Simulation summary

[r²SCAN] Ca2OF2 (Cmmm), on the lattice of Sr2OF2 (remark: doubtful): hole mass (harmonic mean over directions) = 3.401 m_e
[GGA-PBE] LaYAl2O6 (I-42m), -3.6% uniaxial strain along [100]: hole mass (harmonic mean over directions) = 0.962 m_e
[GGA-PBEsol] orthorhombic KScZr2O6 (Amm2): hole mass (harmonic mean over directions) = 1.798 m_e
[mBJ] orthorhombic Mg2Zn2TeSe3 (Fmm2): hole mass (harmonic mean over directions) = 0.530 m_e
[GGA-PBE] AlGaP2 (P3m1), -2% biaxial strain in the (0001) plane: hole mass (harmonic mean over directions) = 0.320 m_e, energy relative to the unstrained cell = 10.86 meV/atom, mean in-plane stress, positive in tension = -4.004 GPa
[GGA-PBEsol] monoclinic YSc4InN6 (Cm): hole mass (harmonic mean over directions) = 0.396 m_e
[TPSS] tetragonal PbAl2ZrO6 (P4/mmm) (remark: doubtful): hole mass (harmonic mean over directions) = 0.459 m_e
[RPBE] trigonal HfSiC2 (P3m1): hole mass (harmonic mean over directions) = 0.885 m_e
[r²SCAN] orthorhombic ordered Ga0.75Al0.25N (Amm2), -1% uniaxial strain parallel to [010]: hole mass (harmonic mean over directions) = 0.492 m_e, energy relative to the unstrained cell = 1.080 meV/atom, uniaxial stress, positive in tension = -3.028 GPa
[GLLB-SC] W2S3Se (P3m1): hole mass (harmonic mean over directions) = 0.695 m_e
[LDA] monoclinic Sn2SeH2 (C2/m): hole mass (harmonic mean over directions) = 0.276 m_e
[WC] AlGaO3 (R3c), +1.2% biaxial strain in the (0001) plane: hole mass (harmonic mean over directions) = 1.642 m_e
[GGA-PBEsol] tetragonal LiBaGaP2 (I-4m2), +2% axial strain along [001] at fixed cross-section: hole mass (harmonic mean over directions) = 0.230 m_e, energy relative to the unstrained cell = 2.351 meV/atom, uniaxial stress, positive in tension = 1.895 GPa
[rSCAN] hexagonal diamond Si (P63/mmc), +2.4% uniaxial strain along [0001], other dimensions held: hole mass (harmonic mean over directions) = 0.258 m_e, energy relative to the unstrained cell = 7.852 meV/atom, uniaxial stress, positive in tension = 5.124 GPa [experiment: unstrained Si (Fd-3m): hole mass = 0.54 m_e]
[r²SCAN] tetragonal TiSiC2 (P-4m2): hole mass (harmonic mean over directions) = 1.237 m_e
[r²SCAN] monoclinic In5GaAl2N8 (Cm), biaxially strained by -3.6% in the (001) plane, cell otherwise fixed: hole mass (harmonic mean over directions) = 0.440 m_e, energy relative to the unstrained cell = 43.63 meV/atom, mean in-plane stress, positive in tension = -14.93 GPa
[rSCAN] trigonal K2PdC2 (P-3m1), at the lattice parameters of Rb2PdC2 (remark: doubtful): hole mass (harmonic mean over directions) = 0.739 m_e
[PBEsol+D3] monoclinic ordered Sn0.5Si0.5O2 (P2): hole mass (harmonic mean over directions) = 4.481 m_e
[GGA-PBEsol] MgCN2 (R-3m): hole mass (harmonic mean over directions) = 1.178 m_e
[GGA-PBEsol] KBiO2 (P4mm) (remark: doubtful): hole mass (harmonic mean over directions) = 1.354 m_e
[GGA-PBEsol] orthorhombic ordered Sc0.5In0.5N (Pmm2), biaxial ε_∥ = +0.75%, (001) plane (remark: doubtful): hole mass (harmonic mean over directions) = 0.817 m_e
[WC] rhombohedral InAlO3 (R3c) (remark: doubtful): hole mass (harmonic mean over directions) = 2.737 m_e
[GGA-PBE] wurtzite AlSb (P63mc), -4.5% biaxial strain in the (0001) plane: hole mass (harmonic mean over directions) = 0.213 m_e, energy relative to the unstrained cell = 47.10 meV/atom, mean in-plane stress, positive in tension = -5.910 GPa [experiment: unstrained AlSb (F-43m): hole mass = 0.39 m_e]
[GGA-PBEsol] Bi2InSbTe6, sheet: hole mass (harmonic mean over directions) = 0.293 m_e